Compound & Symmetry & System & Functional & Remark & Result \\
\hline
tetragonal Pd3AuZn4 & #123 & substitutional Cu on the Au site, sublattice concentration 1/4 & GAM & - & density of states within about 0.4 eV of the Fermi energy 0.290 states/eV per atom \\
tetragonal Y2Mn3FeSi4 & #115 & substitutional Co on the Fe site, sublattice concentration 1/4 & N12 & doubtful & net magnetic moment of the simulation cell (spin only) 25.56 μ_B \\
monoclinic Cd5HgS3Se3 & #8 & substitutional Ga on the Cd site (site 1 of 5), sublattice concentration 1/15 & MACE-MPA-0 (machine-learned potential) & - & substitutional energy 0.16 eV \\
cubic TiTaMoRh & #216 & substitutional Mn on the Mo site, sublattice concentration 1/8 & GGA-PBEsol & - & density of states within about 0.4 eV of the Fermi energy 0.623 states/eV per atom \\